Computed values

Measurements on undoped ZnO (zinc blende, F-43m) find a band gap of 3.27 eV. Within DFT-PBEsol, a neutral O interstitial in ZnO [F-43m] (32-atom cell) is found to have a theoretical maximum bandgap in the neighbourhood of the Fermi energy of 0.440 eV and a theoretical HOMO-LUMO gap of 0.440 eV.
FeRuBi2O6 [No. 146] was studied in DFT-PBEsol, where its E_form equals -1.15 eV/atom.
A film, in (010) orientation, of iron tetraboride (t ≈ 8 Å, outermost B atoms replaced with P) was studied in DFT-PBEsol, where its workfunction equals 5.22 eV.
Within DFT-PBEsol, a (110)-oriented germanium(IV) selenide surface [No. 122] (d_slab = 12.9 Å) is found to have a conduction band minimum below the vacuum level of 4.71 eV.
An atomically thin sheet of diantimony tritelluride was studied in DFT-r2SCAN, where its ionization potential equals 5.12 eV.
In the lab, InAs (F-43m) shows a surface energy of 0.43 J/m² (single crystal, (110) face, indentation). Within DFT-PBEsol, a (10-10)-oriented wurtzite indium monoarsenide surface (d_slab = 7.4 Å) is found to have a γ_surf of 0.46 J m-2.
Within DFT-PBEsol, the (110) surface of Fe4CoPt5 [P4/mmm] (7.6 Å film) is found to have a workfunction of 5.10 eV.
Within DFT (LDA), a film, in (100) orientation, of vanadium(IV) oxide (approximately 9 Å thick) is found to have a workfunction of 6.08 eV.